DFT results

| formula | symmetry | case | functional | remark | result | experiment |
|---|---|---|---|---|---|---|
| monoclinic Pd6NiAg2Sn3 | C2/m | - | PBEsol | - | V/N 15.8 A^3/atom | - |
| tetragonal MnPd14Au | P4/mmm | Cu_{Pd} center (site 3 of 5), 1 in 28 | HSE06 | - | electronic density of states near the Fermi level (within about 0.4 eV) 0.554 states/eV per atom; spin polarization P close to the Fermi level -59.95 %; maximum atom-resolved spin moment 4.483 μ_B | - |
| AlN | Fm-3m | Ag substituting for Al, 1 in 27 | PBEsol+SOC | doubtful: the moment doesn't fit the electron count, so bands are partly filled on this k-mesh | calculated maximum bandgap in the neighbourhood of the Fermi energy 3.305 eV; calculated energy separation between the highest filled and lowest empty states 0.000 eV | undoped AlN (wurtzite, P63mc): band gap 6.2 eV (298 K) |
| MnAuZn2 | I-4m2 | (100) surface, 8.0 Å film | HSE12s | doubtful: it includes the strain energy of another functional's geometry | surface formation energy 1.03 J/m^2 | - |